Calculated properties

amorphous HfO2 at an OH density of 6.7 per nm² with adsorbed Mo(cht)(CO)2*, formed by loss of CO from Mo(cht)(CO)3, reaction Mo(cht)(CO)2* + H2 → MoH(cht)(CO)2* + H* (with that H on an atom that held the fragment, with further changes of bonds), cell footprint 1.19 nm²; rev-vdW-DF2//r2SCAN+rVV10 (remark: not checked against measurements; one patch of a glass that a learned potential made; other bonds change too; the precursor's own reaction is doubtful; the reference surface relaxed to a lower form; the surface rearranged as it relaxed); reaction energy (from the separated reactants to the adsorbed products) 0.34 eV
(101) face of α-cristobalite (SiO2) bearing 4.9 OCH3 groups per square nanometer, reaction Mo(CO)6 → Mo(CO)5* + CO, cell footprint 1.63 nm²; rev-vdW-DF2//r2SCAN+rVV10 (remark: r2SCAN+rVV10 missed its lab check on barriers); transition-state energy (relative to the separated reactants) 1.05 eV
native oxide of tungsten, modeled as amorphous WO3 with 4.1 OH per nm², HfCl4 adsorbed on a full inhibitor layer of trimethoxy(propyl)silane (bound by Si(nPr)(OMe)3 + H* → SiC5H13O2* + CH4O; 2.0 per nm²), cell footprint 1.46 nm²; transition-state theory on r2SCAN+rVV10 (remark: not checked against measurements; one patch of a glass that a learned potential made; with estimated vibrations); Arrhenius activation energy of molecular desorption (250 °C) 0.90 eV; log10 of the prefactor of molecular desorption in s⁻¹ (250 °C) 17.6; log10 of the rate constant of molecular desorption in s⁻¹ (150 °C) 6.9; log10 of the rate constant of molecular desorption in s⁻¹ (250 °C) 9.0; log10 of the rate constant of molecular desorption in s⁻¹ (350 °C) 10.3
clean Ru(0001), reaction [C3H3N2]* + Ru(tmm)(CO)3 → [C3H3N2]Ru(tmm)(CO)2* + CO (Ru(tmm)(CO)3 = tricarbonyl(trimethylenemethane)ruthenium) at a full inhibitor layer of imidazole (bound by imidazole → C3H3N2* + ½ H2; 4.4 per nm²), less one molecule per cell,, cell footprint 1.57 nm²; r2SCAN+rVV10 (remark: not checked against measurements; from a constrained structure, not a true saddle; other bonds change too; the top may be a constrained point on the way into the layer); transition-state energy (relative to the separated reactants) 1.09 eV; activation barrier (from the adsorbed state) 1.91 eV
bare TiN(100), Mo(CO)6 adsorbed on a full inhibitor layer of isopropanol (bound by iPrOH → C3H7O* + ½ H2; 5.0 per nm²), less one molecule per cell,, 1.78 nm² cell, gas at 10 Pa; transition-state theory on optB88-vdW//r2SCAN+rVV10 (remark: not checked against measurements; with estimated vibrations); log10 of the equilibrium fractional coverage by the intact molecule, ignoring reactions (250 °C) -10.9
(0001)-oriented hexagonal La2O3 with a hydroxyl-terminated surface carrying 10.0 OH sites per nm², reaction O-H* + HfCl4 → O-HfCl3* + HCl at a full inhibitor layer of butanethiol (bound by BuSH + OH* → C4H9S* + H2O; 5.8 per nm²), less one molecule per cell,, cell footprint 1.20 nm²; optB88-vdW//r2SCAN+rVV10 (remark: not checked against measurements; from a constrained structure, not a true saddle; the slab has a lower form; the surface has many forms, and lower ones may exist; the true top may be higher); transition-state energy (relative to the separated reactants) -0.01 eV; activation barrier (from the adsorbed state) 0.74 eV; shift of the transition-state energy by the inhibitor (inhibited less uninhibited surface, each at its best site) 2.30 eV
hydroxylated wurtzite ZnO(0001), with 5.6 bridging OH per nm², reaction [C6H5N]H* + MoCl5 → [C6H5N]MoCl4* + HCl at a full inhibitor layer of aniline (bound by aniline + OH* → C6H6N* + H2O; 4.9 per nm²), 1.44 nm² cell; optB88-vdW//r2SCAN+rVV10 (remark: not checked against measurements; from a constrained structure, not a true saddle; the adsorbed precursor is ionized, so this holds only at about one per cell; the polar slab has an unscreened field); activation barrier (from the adsorbed state) 4.54 eV
amorphous Al2O3 with 7.2 OH per nm², carrying the product of Mo(MeCp)(CO)2(NO) → Mo(MeCp)(CO)(NO)* + CO, H2 adsorbed, 1.11 nm² cell; r2SCAN+rVV10 (remark: one patch of a glass that a learned potential made; the slab has a lower form); shortest distance from the molecule's H to the surface's Al 3.09 Å; net Bader charge of the adsorbed molecule 0.00 e